Simulation summary

rev-vdW-DF2//r²SCAN+rVV10 run on fluorinated wurtzite ZnO(10-10), with 11.9 F per nm², ligand transfer F* + SnCl2 → Cl* + SnFCl, which hands Cl to a top Zn atom (originally bonded to 4 F and 1 O), 1.34 nm² cell (remark: r2SCAN+rVV10 missed its lab check on barriers; a higher saddle may lie on the way; a lower path may exist; a more strongly bound state lies off this path; no saddle was found; the surface is metastable, as it has a lower form) finished: max_(i<j) (E_j − E_i) along the reaction path, including desorption = 1.20 eV